Computed values

At the DFT-r2SCAN level, the lead niobium tantalum oxide Pb₂NbTaO₆ [P4/mmm] (external pressure of 12 GPa) shows a change in volume of -5.234 %. At the DFT-r2SCAN level, HfRu₂Cu intermetallic [P4/mmm] (external pressure of 4 GPa) shows a change in volume of -1.739 %. According to DFT-PBEsol, Ti₂Co₃Ni₂Al₃ intermetallic [P4mm] (external pressure of 2 GPa) has a change in volume of -0.993 %. According to DFT-HSE06, Ba2BiTaO6 [R-3] (at 4 GPa) has a change in volume of -2.717 %. At the DFT-r2SCAN level, Hf₂V₃Co intermetallic [R-3m] (external pressure of 5 GPa) shows a change in volume of -2.667 %. At the DFT-r2SCAN level, Sc2InGa2N5 [R3m] (at 6 GPa) shows a change in volume of -2.602 %. According to DFT-r2SCAN, CuSnSb2 [I-42d] (at 3 GPa) has a change in volume of -4.839 %. According to DFT-r2SCAN, WPt₅ intermetallic [P4/mmm] (external pressure of 8 GPa) has a change in volume of -2.664 %. At the r²SCAN+D3(BJ) level, BiPOS2 [P4/nmm] (at 1 GPa) shows a change in volume of -1.495 %. According to DFT-r2SCAN, In2Al5P3As4 [R3m] (at 2 GPa) has a change in volume of -2.476 %. According to DFT-r2SCAN, Al₂In₃N₄Sb [R3m] (external pressure of 1.5 GPa) has a change in volume of -1.325 %. According to DFT-r2SCAN, MgCdZn5O7 [R3m] (at 5 GPa) has a change in volume of -3.313 %. At the DFT-r2SCAN level, Bi2RuTiO6 [R-3m] (at 4.5 GPa) shows a change in volume of -3.443 %. At the DFT-PBEsol level, the tungsten vanadium chromium nitride W₃VCrN₅ [R3m] (external pressure of 4.5 GPa) (remark: not the ground state) shows a change in volume of -1.228 %. At the DFT-r2SCAN level, the strontium ruthenium oxide SrRuO₃ [P6₃mc] (external pressure of 15 GPa) shows a change in volume of -13.33 %. According to DFT-r2SCAN, the strontium scandium carbide Sr₄Sc₂C [I4₁/amd] (external pressure of 4.5 GPa) has a change in volume of -15.40 %. At the DFT-r2SCAN level, the barium strontium rhodium oxide Ba₃SrRh₂O₉ [P-3m1] (external pressure of 3 GPa) shows a change in volume of -3.074 %. According to DFT-HSE06, TaSn₂Sc₃Ca₃O₁₄ [P321] (external pressure of 3 GPa) has a change in volume of -2.666 %. At the DFT-r2SCAN level, ScPt₂Cd intermetallic [P4/mmm] (external pressure of 20 GPa) shows a change in volume of -9.586 %. According to DFT-HSE06, NaBrF₂ [R-3m] (external pressure of 5 GPa) has a change in volume of -12.70 %. At the DFT-r2SCAN level, the barium copper bismuth arsenide Ba₂Cu₂BiAs [P-6m2] (external pressure of 0.5 GPa) shows a change in volume of -0.997 %. According to DFT-r2SCAN, T′-type Ni₂La₃O₆ (external pressure of 2 GPa) has a change in volume of -1.327 %. According to DFT-HSE06, Be₈CoIrAl₂ intermetallic [P-4m2] (external pressure of 1.5 GPa) has a change in volume of -0.850 %. According to DFT-r2SCAN, Ta8Ru3Zn [P4/mmm] (at 4 GPa) has a change in volume of -1.672 %. At the DFT-r2SCAN level, InGa6As6Sb [R3m] (at 4 GPa) shows a change in volume of -5.263 %. At the DFT-r2SCAN level, NiAs-type VS [P63/mmc] (at 5 GPa) shows a change in volume of -2.780 %. According to DFT-r2SCAN, LaCoSn₆ intermetallic [P4/mmm] (external pressure of 0.5 GPa) has a change in volume of -0.791 %. At the DFT-r2SCAN level, Ga6NP4As [P3m1] (at 10 GPa) shows a change in volume of -8.670 %. According to r²SCAN+D3(BJ), C18H10Te4 [P-1] (at 3 GPa) has a change in volume of -14.25 %. According to DFT-r2SCAN, CuSnBi intermetallic [R-3m] (external pressure of 3 GPa) has a change in volume of -4.522 %. According to DFT-r2SCAN, LaYRh₂In₄ intermetallic [C2/m] (external pressure of 4.5 GPa) has a change in volume of -4.447 %. According to DFT-r2SCAN, ilmenite-type TiCdO₃ (external pressure of 2 GPa) has a change in volume of -1.144 %.